Calculated properties

| compound | symmetry | method | volume per atom [Å^3/atom] |
|---|---|---|---|
| CaAu2Ga | R-3m | r2SCAN | 21.5 |
| CaMgPdGa2 | Imm2 | r2SCAN | 20.2 |
| RbLa2Ti2TaO10 | P4mm | r2SCAN | 14.2 |
| Ca6AgZn5 | Cmmm | r2SCAN | 24.5 |